Computed values

rVV10 gives Lu2N (R-3m) an average volume per atom of 18.9 Å³/atom.
r²SCAN gives Y3Ru2Zn (P4/mmm) a phonon-induced electrical resistivity parallel to the basal plane at 300 K of 14.98 μΩ cm, an e-ph resistivity at 300 K (I ∥ c) of 23.87 μΩ cm, an electron-phonon coupling strength λ of 0.435 and a conduction-electron mean free path at 300 K of 8.007 nm.
SG4 gives rhombohedral In2GaB6 (#166) a formation enthalpy of 0.45 eV per atom.
HSE gives tetragonal CaCo2SiPb (#107) a lowest zone-center optical phonon frequency (negative if imaginary) of 129.9 cm-1.
HSE12s gives hexagonal Cr3N (#182) (-3% biaxial strain in the (0001) plane) an average volume per atom of 9.3 Å³/atom.
SevenNet-l3i5 (machine-learned potential) predicts that orthorhombic Mo2PdSi3 (#38) has an average volume per atom of 14.1 Å³/atom.
PET-OMAD-S (machine-learned potential) predicts that Au2AgCu (Cmmm) has an average volume per atom of 15.6 Å³/atom.
r²SCAN predicts that Li5Se (P-62m) has an average volume per atom of 17.4 Å³/atom.